Computed values

orthorhombic ZnSiN2 in Pna21, nitrogen-site antimony (site 2 of 2), substituted fraction x = 1/16 by PET-OMat-S (machine-learned potential) -> substitution energy 6.5 eV
B2 RuAl, ruthenium-site bismuth, substituted fraction x = 1/16 by r²SCAN -> substitution energy 2.7 eV
Ag2CuAsS4 in I-4, Au substituting for Ag (site 1 of 2), 1 in 8 by r²SCAN+rVV10 -> substitution energy 0.7 eV
TeO3 in P6322, V substituting for Te, 1 in 12 by mBEEF (remark: doubtful: it includes the strain energy of another functional's geometry) -> substitution energy -2.8 eV
chalcopyrite CuAlTe2, aluminum-site beryllium, substituted fraction x = 1/8 by GAM (remark: doubtful) -> substitution energy 0.6 eV
HfTa2Pt2S10 in P-1, sulfur-site arsenic (next to 1 Hf and 2 Ta), substituted fraction x = 1/20 by r²SCAN (remark: doubtful: it includes the strain energy of another functional's geometry) -> substitution energy 1.7 eV
Ni3AgCu2Sn2 in P-4m2, silver-site zinc, substituted fraction x = 1/4 by HSE06 -> substitution energy -0.3 eV
Cd5S2Se2Te in Cm, I substituting for Te, 1 in 4 by r²SCAN+rVV10 (remark: doubtful: it includes the strain energy of another functional's geometry) -> substitution energy 0.5 eV
Cs4Re6Se13 in C2/c, rhenium-site tungsten (site 2 of 3), substituted fraction x = 1/12 by r²SCAN -> substitution energy 0.2 eV
MoB in C2/c, molybdenum-site ruthenium, substituted fraction x = 1/14 by optB86b-vdW (remark: doubtful: it includes the strain energy of another functional's geometry) -> substitution energy 0.9 eV
La3Ru2Zn9 in C2/m, Sr substituting for La (17-fold site), 1 in 6 by PET-OMat-S (machine-learned potential) -> substitution energy 0.8 eV
Sc5SiTe5 in P-1, tellurium-site selenium (site 3 of 3), substituted fraction x = 1/15 by HSE06 (remark: doubtful: it includes the strain energy of another functional's geometry) -> substitution energy -0.7 eV
Ba2ZnO2Cl2 in C2/m, zinc-site antimony, substituted fraction x = 1/6 by r²SCAN+D3(BJ) -> substitution energy 2.5 eV
AuCu3 in P63/mmc, copper-site lithium, substituted fraction x = 1/18 by N12 (remark: doubtful: it includes the strain energy of another functional's geometry) -> substitution energy -0.4 eV
La3RuTe2 in I4/mmm, lanthanum-site barium (6-fold site), substituted fraction x = 1/15 by PBEsol -> substitution energy 0.4 eV
Sr2OI2 in Ibam, iodine-site sulfur, substituted fraction x = 1/12 by HSE06 -> substitution energy 2.0 eV
K2Al2O3F2 in C2/m, oxygen-site phosphorus (4-fold site), substituted fraction x = 1/12 by HSE06 -> substitution energy 6.4 eV
gamma-Ti3O5 in C2/c, V substituting for Ti (site 2 of 2), 1 in 12 by HSE06 (remark: doubtful: it includes the strain energy of another functional's geometry) -> substitution energy -1.5 eV
Al5P2As2Sb in Cm, phosphorus-site germanium (site 1 of 2), substituted fraction x = 1/10 by r²SCAN+D3(BJ)-ATM -> substitution energy 2.2 eV
Ti5Al2C3 MAX phase, aluminum-site vanadium, substituted fraction x = 1/8 by MACE-MPA-0 (machine-learned potential) -> substitution energy 1.9 eV
Ti2CN in P-1, carbon-site oxygen (site 1 of 2), substituted fraction x = 1/6 by MACE-MPA-0 (machine-learned potential) -> substitution energy -3.8 eV
VTa2NbC4 in R-3m, niobium-site molybdenum, substituted fraction x = 1/4 by PBEsol -> substitution energy 1.3 eV
TaV2Ga in P4/mmm, gallium-site silicon, substituted fraction x = 1/8 by r²SCAN -> substitution energy -0.6 eV
RbZnP in P-6m2, phosphorus-site tellurium, substituted fraction x = 1/12 by PET-OMat-S (machine-learned potential) -> substitution energy -0.4 eV